Computed values

An O atom (bonded to 1 Ga and 2 Zn at 1.83 to 2.05 Å) in a-InGaZnO₄ (defect-free, quenched sample 6) was studied in r²SCAN (remark: such values missed their lab check; a learned potential made the glass), where its C_Q (e²qQ/h) of ¹⁷O equals 3.85 MHz and its quadrupolar asymmetry equals 0.77.

the reaction CHCCHC* → 2 CHC* on Ir(211) was studied in harmonic transition-state theory on r²SCAN+rVV10//rev-vdW-DF2 (remark: the same calculation in rev-vdW-DF2 missed its lab check on barriers), where its log10(k1/s⁻¹), forward step, T = 200 °C equals -1.0, its log10(k1/s⁻¹), forward step, T = 300 °C equals 1.6, its log10(k1/s⁻¹), forward step, T = 400 °C equals 3.4 and its log10 of the site-normalized backward rate constant in s⁻¹ at unit coverages, 300 °C equals -8.7.

monoclinic Ga₂O₃ (β phase, C2/m) with a substitutional Cl density of 9.5×10²⁰/cm³ (1.67% of the O lattice sites) (periodic array of neutral dopants, site beside 3 Ga (1 of them tetrahedral), at the undoped r2SCAN lattice, no spin-orbit coupling) was studied in HSE06 on r²SCAN geometries (remark: not checked against measurements), where its electron Fermi energy (EF − Ec) from the unperturbed host band structure at the same carrier concentration equals 1.044 eV and its DOS at the Fermi level in the rigid-band approximation (undoped host, same electron density) equals 1.7e+21 per eV per cm³.

gaseous Si(OMe)3(StBu) (name: (tert-butanethiolato)trimethoxysilane) was studied in binary-encounter-Bethe (BEB) theory on Hartree-Fock orbitals with an ωB97M-V threshold (remark: not checked against measurements), where its 70 eV total electron ionisation (EI) cross-section equals 28.6 Å², its 100 eV total electron ionisation (EI) cross-section equals 28.2 Å², its 200 eV total electron ionisation (EI) cross-section equals 22.7 Å², its 500 eV total electron ionisation (EI) cross-section equals 13.5 Å² and its 1000 eV total electron ionisation (EI) cross-section equals 8.21 Å².

Within r²SCAN-D4/SMD//B3LYP-D4 with no outer waters, [Ga(NH₃)(H₂O)₅]³⁺ + NH₃ ⇌ [Ga(NH₃)₂(H₂O)₄]³⁺ + H₂O in water (remark: the same calculation in ωB97M-V/SMD missed its lab check; the method's mean absolute error on like measurements is 8.8 log units) is found to have a decadic logarithm of the complexation constant at 25 °C of 7.6.

Within B2GP-PLYP-D3(BJ)//ωB97X-D3(BJ), gaseous NiOF⁻ (triplet, anion of: fluorooxonickel) (remark: the singlet is spin-contaminated, so the true gap is probably about twice this) is found to have a singlet energy relative to the triplet (without ZPE) of 0.52 eV.

Within r²SCAN, an O atom (bonded to 3 In; 3.82 Å from the defect) at interstitial H (charge -1; as a hydroxyl; nearest metals In at 2.4 Å, In at 2.4 Å, In at 2.5 Å, In at 2.9 Å and Ga at 3.0 Å) in a-InGaZnO (In:Ga:Zn = 4:1:1) (remark: such values missed their lab check; a learned potential made the glass; metals trap two of the electrons, and in HSE06 such forms are almost never as stable as charge +1; includes a lasting rearrangement of the glass) is found to have a C_Q (e²qQ/h) of ¹⁷O of 4.65 MHz and a quadrupolar asymmetry of 0.69.

Within r²SCAN+rVV10, Sn(OMe)4 adsorbed on hydroxylated α-Al2O3(0001), with 15.3 bridging OH per nm² (coverage 0.73 per nm², intact) is found to have a shortest interfacial Sn-O bond, adsorbate Sn to substrate O of 2.08 Å, a smallest H-acceptor separation among surface-donated O-H···O hydrogen bonds of 1.75 Å and a largest Sn-O bond length change upon adsorption of 0.079 Å.